Simulation summary

With r2SCAN+rVV10 on rev-vdW-DF2 geometries, we obtain for an ordered monolayer of the sulfonic acid C4H10O3S (R-SO3H → RSO3* + ½ H2, R = butyl) on pristine Cu(111) (remark: not checked against measurements; a small difference, which magnifies errors) an energy change per molecule added on taking the packing density from 3.64 to 4.55 per nm² (negative if energy is released) of -1.8 eV and an energy change per molecule added on taking the packing density from 4.55 to 5.21 per nm² (negative if energy is released) of -1.3 eV.
With r2SCAN+rVV10, we obtain for an inhibitor layer of hexafluoroacetylacetone (enol) (bound by Hhfac + OH* → C5HO2F6* + H2O) on amorphous HfO2 with 6.7 OH/nm² (slab cell with a surface area of 1.19 nm²) (remark: this method missed its lab check on layers' densities and losses; one patch of a glass that a learned potential made) a differential adsorption reaction energy per molecule, 0 → 0.8 molecules/nm² (negative = exothermic) of -0.91 eV, a differential adsorption reaction energy per molecule, 0.8 → 1.7 molecules/nm² (negative = exothermic) of -0.94 eV, a differential adsorption reaction energy per molecule, 1.7 → 2.5 molecules/nm² (negative = exothermic) of -0.77 eV and a differential adsorption reaction energy per molecule, 2.5 → 3.3 molecules/nm² (negative = exothermic) of 0.26 eV.